Computed values

| Compound | Space group | Functional | Effective DOS N$_v$ (T = 300 K) [cm⁻³] |
|---|---|---|---|
| Ba$_6$Sn$_2$N | P2$_1$/c | r2SCAN | 5.3e+18 |